First-principles data

- glassy HfOF2, reaction Hf(NMe2)2* + F* + Ga(NMe2)3(g) → Hf(NMe2)3* + GaF(NMe2)2(g) at a top Hf atom (originally bonded to 6 F), 1.39 nm² supercell: ωB97M-V//r2SCAN+rVV10 (remark: not checked against measurements; one site of one small amorphous model) energy change on ligand uptake 0.46 eV
- cubic Cu (Fm-3m), Be diffusion by exchange with a vacancy, replacing copper, with a copper-site vacancy as its partner: PBEsol on r2SCAN geometries (remark: not checked against measurements) migration energy for three-dimensional diffusion 0.66 eV, E_saddle,max (solute hops) − E_min (solute–vacancy pair) 0.61 eV, solute–vacancy binding energy (positive = attractive) 0.03 eV
- gas-phase silylation reaction WOF4 + Si2Cl6 → WO(SiCl3)F3 + SiCl3F: ωB97M-V//ωB97X-D3(BJ) (remark: not checked against measurements) enthalpy of reaction at 298 K -17.3 kJ/mol, ΔGr at 1 bar and 100 °C -24.4 kJ/mol, ΔGr at 1 bar and 200 °C -26.5 kJ/mol, ΔGr at 1 bar and 300 °C -28.7 kJ/mol, ΔGr at 1 bar and 400 °C -30.8 kJ/mol
- alpha-quartz SiO2 (P3221), Hf on Si's site next to Hf on Si's site, charge -1, spin 1/2, about C1 symmetry: HSE N↑ − N↓ summed over all Hf atoms 0.64 electrons, N↑ − N↓ summed over all O atoms 0.35 electrons, N↑ − N↓ summed over all Si atoms 0.01 electrons
- cubic Al2Sc (Fd-3m), freestanding 0.46-nm-diameter nanowire oriented along the [110] direction, Al3Sc2 per period, 5 atoms in total: PBEsol on rescaled r2SCAN geometries (remark: this method missed its lab check on elements' work functions) Φ 3.54 eV
- wurtzite AlN (P63mc), O on N's site next to Sc on Al's site, charge -1, atom: Al with 1 O at 1.77 Å and 3 N at 1.87 to 1.91 Å, 1.8 Å from the defect: HSE06 ΔSCF on r2SCAN geometries (remark: such values missed their lab check, which had only other elements) ΔEB(Al 2p) relative to the perfect crystal -0.21 eV
- Ga2O3 in the amorphous phase, O atom (bonded to 3 Ga; 3.33 Å from the defect) at an O vacancy (charge +2; the missing O was bonded to 3 Ga; nearest metals Ga at 1.6 Å, Ga at 2.5 Å, Ga at 2.7 Å, Ga at 3.2 Å and Ga at 3.3 Å): HSE06 on r2SCAN geometries (remark: such values missed their lab check; a learned potential made the glass) ¹⁷O quadrupolar coupling constant C_Q 5.94 MHz
- V_O defect in amorphous In-Ga-Zn oxide, In/Ga/Zn = 1/1/2, site average: r2SCAN + transition-state theory (remark: a learned potential made the glass; not checked against measurements; leaves out hops that are too fast for the theory, which lowers the mean) log10 vacancy hopping rate [s⁻¹], lowest-Ea jump, charge +2, 400 °C 8.1
- MFM capacitor of tetragonal (P4mm) PbTiO3 (001) with its Ru-terminated RuAl(001) top and bottom electrodes shorted, 16 cation planes thick, ending in TiO2 below and PbO above, CsCl-type RuAl strained to fit the film, abrupt single-domain model, polarized away from the top interface, at the interface that the polarization points toward: r2SCAN+rVV10 (remark: not checked against measurements; the electrode is strained by up to 8.0%) areal density of O(film)–Ru(electrode) contacts 13.3 per nm², smallest interatomic separation between film-side O and electrode-side Ru 2.13 Å, mean separation of film O and electrode Ru atoms in contact across the interface 2.13 Å, areal density of Ti(film)–Ru(electrode) contacts 26.6 per nm², smallest interatomic separation between film-side Ti and electrode-side Ru 2.69 Å, mean separation of film Ti and electrode Ru atoms in contact across the interface 2.69 Å
- pristine MgO (100) facet, W atom (in F5W; bonded to 5 F, and to 2 O of the surface) of the adsorbed product of the step WF6 → WF5* + F*, surface coverage 0.71 nm⁻²: r2SCAN on r2SCAN+rVV10 geometries (remark: the product may have lower forms) initial-state Bader charge of W (no core hole) 3.23 e
- bare Ag(111) surface, ordered monolayer of the carboxylic acid C12H24O2 (R-COOH → RCOO* + ½ H2, R = undecyl), 5.56 molecules/nm², 2 per cell: rev-vdW-DF2 (remark: this kind of calculation missed its lab check; such tilts were far too large) average angle between the molecular tails and the surface normal 25.5 deg
- S on O's site near the interface of amorphous SiO2 on monolayer MoS2, 7.0 Å into the amorphous SiO2 from interface 2, at a site bonded to 2 Si, Fermi level at the VBM of monolayer MoS2, against orthorhombic S8 and O2 molecules: HISS (remark: one site in one model; not checked against measurements) formation energy of the defect with charge q = 0 3.57 eV
- complex of InH3 with AlH2(CH3) formed when InH2(CH3) and AlH3 exchange ligands in the gas phase, singlet state: PBE0-D3(BJ)//ωB97X-D3(BJ) (remark: not checked against measurements) ΔH(298 K) relative to separated reactants -147.9 kJ/mol
- second transition state in the aqueous cleavage of the Ge-O bond of Ge(OH)3-OSiH3 (a cluster model of SiGe's oxide) by F⁻, 6 further explicit waters, etchant at 1 mol/L, associative path; at this point: Ge-O breaks: B3LYP-D4/C-PCM distance between the central Ge and the leaving O 2.718 Å, imaginary-mode frequency νi (magnitude) 98 cm⁻¹
- O vacancy near the interface of orthorhombic Hf0.5Zr0.5O2(100) on amorphous Al2O3, site 3.3 Å inside orthorhombic Hf0.5Zr0.5O2, counted from interface 1, coordinated to 1 Hf and 2 Zr: r²SCAN (remark: one site in one model; the same calculation in HSE06 missed its lab check) CTL (+2/+1) relative to the o-Hf0.5Zr0.5O2 VBM 2.98 eV, CTL (+1/0) relative to the o-Hf0.5Zr0.5O2 VBM 3.51 eV, CTL (0/-2) relative to the o-Hf0.5Zr0.5O2 VBM 4.40 eV
- H2O adsorbed on the Al-terminated NiAl(100) surface: rev-vdW-DF2 smallest bond length between O of the adsorbate and Al of the surface 1.99 Å, O–H bond length in the adsorbate 0.99 Å
- amorphous In-Ga-Zn-O (In:Ga:Zn = 3:1:1), O atom (neighbours Zn at 2.12 Å (which has 5 O), In at 2.12 Å (6 O), In at 2.13 Å (6 O), Zn at 2.14 Å (6 O)), quenched sample no. 8, free of defects, convolved with a 1 eV broadening function, energies calibrated on the observed peak of ZnO: r2SCAN with half a core hole (remark: such values missed their lab check; a learned potential made the glass) rising-edge energy at 0.25 Mb in the O K-edge absorption spectrum 531.13 eV, normalized first moment of the O K-edge XAS spectrum over 528–548 eV 538.63 eV, 1st peak energy in O K-XANES (of 2 peaks) 533.1 eV, position of the 2nd of 2 oxygen K-edge absorption peaks 539.5 eV
- gaseous SiMe3Br, name: bromotrimethylsilane: binary-encounter-Bethe (BEB) theory on G0W0 levels//ωB97X-D3(BJ) (remark: not checked against measurements) 12 eV total electron ionisation (EI) cross-section 0.600 Å², 15 eV total electron ionisation (EI) cross-section 2.60 Å², 20 eV total electron ionisation (EI) cross-section 6.92 Å², 30 eV total electron ionisation (EI) cross-section 12.6 Å², 50 eV total electron ionisation (EI) cross-section 16.7 Å², 70 eV total electron ionisation (EI) cross-section 17.2 Å²
- a shorted capacitor of tetragonal (P4mm) BaTiO3 (001) between Pt(001) electrodes, 17 cation planes thick, ending in TiO2, fcc Pt strained to fit the film, abrupt single-domain model, with Hf in place of all the outermost cations at its top interface, polarized toward the top interface: RPBE on r2SCAN+rVV10 geometries (remark: the same calculation in HSE06 missed its lab check; a band edge may be pinned at the Fermi level) n-type Schottky barrier with polarisation pointing away from the interface 0.28 eV, electron barrier height for polarization directed toward the interface 0.45 eV, φBp at the interface where P points from the electrode into the film 1.63 eV, hole barrier height for polarization directed toward the interface 1.46 eV
- clean Mo(110) surface, band of the symmetric Mo-O stretch of O bonded to three Mo (one mode per cell) at the reacting site after the step OH* → O* + H* (earlier: OH is adsorbed alone), 1.1 nm² surface cell: GGA-PBEsol (remark: such values missed their lab check in r2SCAN+rVV10; the product may have lower forms) harmonic frequency ω 541 cm⁻¹
- single-layer CuLaP2Se6 with the CuInP2S6 structure, uniform polarization reversal at fixed lattice, starting with the dipole pointing up, s is the path length over all atoms: r2SCAN+rVV10 (remark: not checked against measurements) electrostatic potential step ΔV at path length s = 0.27 Å (upper minus lower vacuum) 0.03 V, electrostatic potential step ΔV at path length s = 0.55 Å (upper minus lower vacuum) 0.02 V, electrostatic potential step ΔV at path length s = 0.86 Å (upper minus lower vacuum) -0.02 V, electrostatic potential step ΔV at path length s = 1.18 Å (upper minus lower vacuum) -0.04 V, electrostatic potential step ΔV at path length s = 1.46 Å (upper minus lower vacuum) -0.05 V, electrostatic potential step ΔV at path length s = 1.74 Å (upper minus lower vacuum) 0.00 V
- gaseous GeCl2(PH3), name: dichloro(phosphine)germanium: binary-encounter-Bethe (BEB) theory on G0W0 levels//ωB97X-D3(BJ) (remark: this method missed its lab check) maximum total electron-impact ionization cross section 16.2 Å²
- amorphous In-Ga-Zn-O (In:Ga:Zn = 2:3:1), Ga atom (with a share of the trapped electrons; neighbours O at 1.84, 1.88 and 1.89 Å; nearest metal In at 2.63 Å; 4.05 Å from the defect) at interstitial H (charge -1; as a hydroxyl; nearest metals Zn at 2.3 Å, Zn at 2.4 Å, Ga at 2.5 Å, Ga at 2.6 Å and Zn at 2.7 Å): HSE06 on r2SCAN geometries (remark: such values missed their lab check; a learned potential made the glass; metals trap two of the electrons, and in HSE06 such forms are almost never as stable as charge +1) gallium-71 quadrupolar coupling C_Q -17.4 MHz, EFG asymmetry parameter η 0.24
- monoclinic HfO2, Sc–W defect pair (Sc_Hf–W_Hf), lowest-energy configuration for each charge state: r²SCAN (remark: not checked against measurements) lowest eigenvalue of the elastic dipole tensor in charge state +1, with the Fermi level at the VBM (positive for lattice expansion) -10.2 eV, middle principal elastic dipole moment at charge +1, Fermi level at VBM (sign convention: positive expands the crystal) -6.9 eV, largest elastic dipole eigenvalue at charge +1, Fermi energy at the valence-band maximum (positive if the lattice expands) -4.6 eV
- cubic Mo3Si (Pm-3n), P_i diffusion: r2SCAN+rVV10 + harmonic transition-state theory on rescaled r2SCAN geometries and vibrations (remark: not checked against measurements; most of the impurity would be trapped at vacancies, so a measured diffusivity would be lower) log₁₀ D (D in m²/s) at 100 °C -8.8, log₁₀ D (D in m²/s) at 400 °C -8.1, log₁₀ D (D in m²/s) at 800 °C -7.9, effective activation energy of diffusivity, −kB d(ln D)/d(1/T), at 400 °C 0.10 eV, log10 D0 (D0 in m²/s, T = 400 °C) -7.4
- ferroelectric orthorhombic ZrO2, Fe at an interstitial site (Fe_i), optimal growth conditions for doping, Fe at 0 eV on a chemical-potential scale where the pure element is 0: r2SCAN with HSE06 band edges (remark: a lower state may be missing; not checked against measurements) charge-state -2 formation energy (EF at the VB maximum) 13.45 eV, defect formation energy with EF halfway between the VBM and CBM 2.79 eV
- amorphous Ga-Zn-O with Ga:Zn = 2:1, Ga atom (bonded to 5 O; to 4 O without the defect; 3.81 Å from the defect) at an O vacancy (charge 0; the missing O was bonded to 3 Ga; nearest metals Ga at 1.4 Å, Ga at 1.9 Å, Ga at 2.7 Å, Zn at 3.2 Å and Ga at 3.5 Å): LAK on r2SCAN geometries (remark: such values missed their lab check; a learned potential made the glass) gallium-71 quadrupolar coupling C_Q 8.5 MHz
- amorphous In-Ga-Zn-O (In:Ga:Zn = 1:3:2), O atom (bonded to 3 Ga at 1.82 to 1.91 Å), quenched, defect-free, sample ID 8: LAK on r2SCAN geometries (remark: such values missed their lab check; a learned potential made the glass) ¹⁷O quadrupolar coupling constant C_Q 5.20 MHz
- cubic Y2O3, Fe at an interstitial site (Fe_i), lowest-energy state along the hop path: r²SCAN (remark: a rival form or path lies close; the supercell may bias an open shell's anisotropy; not checked against measurements) minimum principal component of the elastic dipole tensor for q = 0 (positive = expansive) 4.8 eV, intermediate eigenvalue of the elastic dipole tensor in charge state 0 (positive for lattice expansion) 4.8 eV, largest principal value of the elastic dipole tensor in charge state 0 (positive for lattice expansion) 7.2 eV
- reactant complex of the gas-phase ligand exchange Sc(Me-amd)Cp2 + AlCl3 → Sc(Me-amd)CpCl + AlCpCl2, singlet; Me-amd: N,N'-dimethylacetamidinate: PBE0-D3(BJ)//ωB97X-D3(BJ) (remark: not checked against measurements) ΔH(298 K) relative to separated reactants -179.1 kJ/mol
- initially bare Si(100), with buckled dimers (p(2×2)), after adsorbing 8.5 I per nm², 1.18 nm² cell: rev-vdW-DF2//r2SCAN+rVV10 (remark: a rebuilt layer, which a real surface needn't reach; r2SCAN+rVV10 missed its lab check on level shifts) vacuum level shift relative to the unmodified surface, referenced to the electrostatic potential deep in the slab 0.43 eV
- the gas-phase ligand exchange Ta(CH3)2F3 + Al(CH3)3 → Ta(CH3)3F2 + Al(CH3)2F: collision-limit rate theory on CCSD(T)//ωB97X-D3(BJ) (remark: not checked against measurements; no saddle was found, and the real rate may be far lower) upper bound on log10(k∞/cm³ molecule⁻¹ s⁻¹) at 100 °C -9.5, upper bound on log10(k∞/cm³ molecule⁻¹ s⁻¹) at 200 °C -9.5, upper bound on log10(k∞/cm³ molecule⁻¹ s⁻¹) at 300 °C -9.4, upper bound on log10(k∞/cm³ molecule⁻¹ s⁻¹) at 400 °C -9.4